Task: estimate the DFT (r2SCAN) result for Mn5Co4B3 in Amm2.
Answer: net spin moment 1.81 μ_B/atom

Q: What does r2SCAN+rVV10 give for CsNi8Bi8 in P422 (remark: the magnetic order is undecided)?
A: The net spin moment is 0.00 μ_B/atom.

Q: What does DFT (r2SCAN) give for Cu2FeSnS4 in I-42m?
A: The net spin moment is 0.00 μ_B/atom.

Task: estimate the hybrid DFT (HSE06) result for Na2ZnSiS4 in I-4.
Answer: net spin moment 0.00 μ_B/atom

Task: estimate the DFT-PBEsol result for Pb2ReO5 in Ibam.
Answer: net spin moment 0.00 μ_B/atom

Task: estimate the DFT (r2SCAN) result for CsBaSb in P4/nmm.
Answer: net spin moment 0.00 μ_B/atom

Q: What does DFT (r2SCAN) give for Cs3SrTlPb3 in Cmc21?
A: The net spin moment is 0.00 μ_B/atom.

Q: What does DFT (r2SCAN) give for Li5Fe3O8 in P2/m?
A: The net spin moment is 0.00 μ_B/atom.